When HfO2: monoclinic HfO2 with 1 N and 1 H added, structure a4138f is calculated with r²SCAN, the energy from the start is -0.23 eV.